With r2SCAN+rVV10 on rev-vdW-DF2 geometries, we obtain for an ordered monolayer of the thiol C2H6S (R-SH → RS* + H*, R = ethyl, H* on a surface anion) on clean (10$\bar{1}$0) facet of GaN (remark: not checked against measurements; a small difference, which magnifies errors) a reaction energy per added molecule (on going from 2.43 to 3.04 per nm², negative if favourable) of -3.2 eV and a reaction energy per added molecule (on going from 3.04 to 4.06 per nm², negative if favourable) of -2.9 eV.

With harmonic transition-state theory on RPBE//rev-vdW-DF2, we obtain for bond scission in SiCl$_3$F* yielding SiCl$_2$F* + Cl* on Si-terminated HfSi(210) (axes chosen so that b < c < a) (remark: the saddle is mainly another motion than the bond's breaking) a log10 of the backward rate constant in s⁻¹ (300 °C, per site at unit coverages) of -6.7 and a log10 of the reaction probability per collision from the gas (300 °C) of -9.2.

Calculations on a surface Hf atom (bonded to 6 O; 0.9 Å below the adsorbate-free surface's top heavy atom) beside reacted SiHMe3 (split into C3H9Si (on Hf and O) and H (on Hf)) on bare m-HfO$_2$(001) surface (coverage 0.95 per nm²) with r2SCAN ΔSCF on r2SCAN+rVV10 geometries (remark: its lab check passed, but had no case like this; the surface is metastable, as it has a lower form; its calibration, in a metal, may not carry over; other products may be lower; less sure for a transition metal in a compound) yield a core-level Hf 4f7/2 binding energy (from the vacuum level of the adsorbate-free surface, calibrated to one measured line) of 22.07 eV.

Calculations on an ordered monolayer of the carboxylic acid C9H18O2 (R-COOH → RCOO* + ½ H2, R = octyl) on clean (110) facet of RuAl (3.99 molecules per nm², 1 per cell) with optB88-vdW on rev-vdW-DF2 geometries (remark: this kind of calculation missed its lab check; r2SCAN+rVV10's magnetism here may be an artefact; such changes were mostly too negative; noisy by about 0.05 eV) yield a change in work function on coating of -1.41 eV.

With HSE06 ΔSCF on r2SCAN+rVV10 geometries, we obtain for a Cl atom (in Cl4Si2; bonded to Si; one of 3 alike) of reacted Si2Cl6 (split into Cl4Si2 (on Cu and O) and 2 × Cl (on Cu)) on bare Cu2O(111) (coverage 0.81 per nm²) (remark: not checked against measurements; another termination may be more stable; the surface is metastable, as it has a lower form; other products may be lower) a core-level Cl 2p3/2 binding-energy shift (relative to Cl bonded to Si in gaseous Si2Cl6) of -1.65 eV.

Calculations on Li on Ga's site next to Zr on Ga's site in β-Ga2O3 [C2/m] (charge +1, spin 1, on the Ga site with 4 O at a mean 1.84 Å and the Ga site with 6 O at a mean 2.00 Å, about C1 symmetry, nucleus: O with 3 Ga at 1.86 to 2.00 Å, 4.95 Å from the atom with the most spin) with HSE06 yield a net p spin on the atom (in its PAW sphere) of 0.105 electrons.

With HSE06, we obtain for interstitial Re in diamond cubic Si [Fd-3m] (charge 0, spin 1/2, about D2 symmetry, nucleus: Si with 4 Si at 2.35 to 2.39 Å and 1 Re at 2.72 Å, 2.72 Å from the atom with the most spin, mean of 2 alike, the higher in axial coupling's size of 2 such) (remark: rough, as it's sensitive to the k-mesh; the isotropic part lacks core polarization) a principal ²⁹Si hyperfine value (smallest in size) of 19.8 MHz, a principal ²⁹Si hyperfine value (middle in size) of 22.3 MHz and a principal ²⁹Si hyperfine value (largest in size) of 23.0 MHz.

With rev-vdW-DF2, we obtain for the dissociation of adsorbed SiCl$_2$F$_2$ into adsorbed SiCl$_2$F and adsorbed F on the Si-terminated (021) surface of ZrSi$_2$ (c < a < b setting) (remark: not checked against measurements) a reaction energy (each species adsorbed separately) of -0.95 eV.

With r2SCAN, we obtain for an O atom (bonded to 2 In, 1 Ga and 1 Zn; 3.27 Å from the defect) at an O vacancy (charge 0; the missing O was bonded to 2 In and 1 Ga; nearest metals Ga at 1.4 Å, In at 2.0 Å, In at 2.0 Å, Ga at 3.1 Å and Zn at 3.1 Å) in amorphous InGaZnO$_4$ with a low mass density of 4.75 g cm⁻³ (remark: such values missed their lab check; a learned potential made the glass) a quadrupole coupling C_Q of ¹⁷O of 4.16 MHz and a field-gradient asymmetry η of 0.37.

Calculations on outward diffusion of P at the Si/Ti-terminated Ti5Si3(0001) surface (2.1 P atoms/nm², from its most stable site 2.15 to 4.3 Å deep to that up to 2.15 Å deep) with BEEF-vdW on rescaled rev-vdW-DF2 geometries (remark: not checked against measurements) yield an overall barrier (without zero-point energy) of 3.43 eV.

Calculations on diffusion of interstitial He in WC-type TaN (path: the lowest for long-range travel along one line) with PBEsol (remark: not checked against measurements) yield a migration barrier at a hydrostatic volume change of -1.5% of 1.060 eV, a migration barrier at a hydrostatic volume change of +1.5% of 1.068 eV, a migration barrier at -2% biaxial strain in the (001) plane of 1.143 eV, a migration barrier at +2% biaxial strain in the (001) plane of 0.972 eV, a migration barrier at -1% strain under uniaxial stress along [100] of 1.090 eV and a migration barrier at +1% strain under uniaxial stress along [100] of 1.061 eV.

Calculations on a surface Mo atom (bonded to H and 10 Mo, and to Si of the adsorbate; level with the adsorbate-free surface's top heavy atom; one of 2 alike) beside intact adsorbed SiH2(NEt2)2 on pristine molybdenum (110) substrate (coverage 0.65 per nm²) with PBEsol ΔSCF on r2SCAN+rVV10 geometries (remark: its lab check passed, but had no case like this; at best metastable, as a reacted form is lower) yield a core-level Mo 3d5/2 binding energy (from the Fermi level, calibrated to one measured line) of 227.55 eV and a core-level Mo 3d5/2 binding-energy shift (relative to the substrate's own line) of -0.35 eV.

Calculations on F migration at Cu(100) (toward the bulk) (the most weakly bound atom of an adsorbed layer of 10.2 F atoms/nm² (6 per cell), with the others left on the surface, from its most stable site on the surface to that 2.15 to 4.3 Å deep) with r2SCAN+rVV10 on rescaled rev-vdW-DF2 geometries (remark: not checked against measurements; a lower route may have been missed; the saddle leads to a state with another adatom moved) yield an overall barrier (without zero-point energy) of 2.93 eV.

Calculations on NaCl-type ZnO with La on 4.17% of cation sites, compensated by 2.08% cation-site vacancies (stress-free, one quasi-random Zn45La2O48 cell) with r2SCAN+rVV10 (remark: the same calculation in HSE06 missed its lab check) yield a theoretical band gap (counting any defect levels) of 1.8 eV.

Calculations on gaseous MnCp(CO)(SMe2) (name: carbonyl(cyclopentadienyl)(dimethyl sulfide)manganese) with PBE0-D3(BJ)//ωB97X-D3(BJ) (remark: not checked against measurements) yield a vertical ionization energy of 5.95 eV.

With PBEsol, we obtain for a 2-atom Zn cluster on Ir(111) (unreacted with the surface) (remark: the same calculation in r2SCAN+rVV10 missed its lab check) an energy of the heaped or upright form less the flat-lying form of 1.24 eV.

Calculations on a Ga atom (bonded to 4 O; 2.40 Å from the defect) at an O vacancy (charge +2; the missing O was bonded to 2 Ga and 1 Zn; nearest metals Ga at 1.8 Å, Zn at 2.3 Å, Ga at 2.4 Å, Ga at 3.1 Å and Ga at 3.1 Å) in amorphous Ga-Zn oxide (Ga:Zn = 2:1) with r2SCAN (remark: not checked against measurements; a learned potential made the glass; without the cell's charged background, about 0.2 eV higher per unit of positive charge; with the core hole its sign may differ) yield an initial-state Ga 1s binding-energy shift (relative to its element's mean in the defect-free film) of 0.34 eV and an initial-state Ga 1s binding-energy shift (relative to the same atom without the defect) of 0.67 eV.

With PBE0-D3(BJ) on r2SCAN+rVV10 geometries, we obtain for the reaction Si-H + HCl → Si-Cl + H2 of one molecule with one Si-H bond in silicon-rich amorphous SiN:H containing 13 at.% hydrogen (modeled as Si$_{52}$N$_{56}$H$_{16}$) (at one 1.48 Å bond picked as typical, with the attacked Si bonded to 1 H, 2 N and 1 Si, and the leaving H to 1 Si) (remark: the same calculation in r2SCAN+rVV10 missed its lab check on reaction energies; the glass is a bond-switching model) a reaction energy (from the free gas and the empty glass, with the by-product removed to the gas, negative if favourable) of -0.36 eV.

Calculations on the band of the bend of OH bonded to Si (mixed with the antisymmetric Si-O stretch of OH bonded to Si; the 3rd highest in wavenumber of 3 such; one mode per cell) at the reacting site before the step O-H* + (O)2Hf(NEtMe)2* → (O)3Hf(NEtMe)* + HNEtMe (earlier: Hf(NEtMe)4 binds at O-H and loses NEtMe as HNEtMe, then the grafted group loses NEtMe as HNEtMe to another O-H) on a-SiO$_2$ (4.1 OH/nm²) (1.5 nm² cell) with PBEsol (remark: not checked against measurements; one small patch, and a learned potential made the glass; rough, from few k-points) yield an infrared intensity (per cell, summed over both in-plane directions) of 400 km/mol.

Calculations on the reaction O-Ti(OiPr)3* + H2O → O-Ti(OH)(OiPr)2* + iPrOH (co-reactant's ligand exchange; following O-H* + Ti(OiPr)4 → O-Ti(OiPr)3* + iPrOH; the grafted Ti is bonded to two O and one OH of the surface) on hydroxylated monoclinic ZrO$_2$(001), with 7.5 bridging OH per nm² (1.07 nm² cell) with HSE06-D3(BJ)//r2SCAN+rVV10 (remark: not checked against measurements) yield an adsorption energy before reaction (negative if bound) of -0.84 eV, a reaction energy (from the separated reactants to the separated products) of 0.37 eV, a reaction energy (from the separated reactants to the adsorbed products, before desorption) of -0.66 eV and a desorption energy of the gaseous product of 1.03 eV.

Calculations on the 8-formula-unit perovskite SrHfO$_3$ cell containing 1 Zn and 2 Ta in place of Hf atoms (lowest arrangement found, stress-free, space group P-1, pseudocubic axes a ≤ b ≤ c) with PBEsol on r2SCAN+rVV10 geometries (remark: this method missed its lab check) yield an optical permittivity along a of 4.56, an optical permittivity along b of 4.54 and an optical permittivity along c of 4.56.

Calculations on magnesium-doped cubic BN (space group F-43m), 3.12% B-site substitution, 2.7×10²¹ cm⁻³ (periodic array of neutral dopants, at the undoped r2SCAN lattice, no spin-orbit coupling) with TASK on r2SCAN geometries (remark: not checked against measurements; its carriers are neither clearly free nor bound) yield a shift of the conduction band edge on doping (aligned at the host's cores) of 0.052 eV, a spectral weight kept by the conduction band edge of 97 %, a share of the conduction band edge on Mg of 1.8 % and a spin splitting of the conduction band edge (minority minus majority) of 0.002 eV.

Calculations on a bilayer of ZrSSe (Se-Zr-S from the bottom) on GaSe sliding from AbbA BaC to AbbA CbA stacking (sites lettered from the bottom, anions in capitals, strained to a common lattice) with rev-vdW-DF2 (remark: not checked against measurements) yield a lattice constant of 3.748 Å, a change in the electrostatic potential step (vacuum above minus below) of -66.1 mV and a switchable 2D polarization (half the magnitude of the change in the vertical dipole per area) of 0.293 pC/m.

With PBEsol, we obtain for Co solute at the Rh(111)∥bcc-Ta(110) CSL interface (one solute atom per 0.75 nm², matched at 6:5 surface cells, rotated by 19.5°, Ta strained by -0.4% and -2.4%) (remark: not checked against measurements; an idealized interface, with no sites tried inside the Ta) a segregation energy from a substitutional site in bulk Rh (negative if bound) (most stable site) of -0.05 eV.